First-principles data

crystal  case  method  net atomic charge of W from Bader analysis, defect charge state +4 [e]  net atomic charge of W from Bader analysis, defect charge state +3 [e]  net atomic charge of W from Bader analysis, defect charge state +2 [e]  net atomic charge of W from Bader analysis, defect charge state 0 [e]  net atomic charge of W from Bader analysis, defect charge state -1 [e]  net atomic charge of W from Bader analysis, defect charge state -2 [e]
wurtzite beryllium monoxide  W incorporated on the Be sublattice (W(Be))  r2SCAN  3.07  2.72  2.31  1.27  0.70  -0.03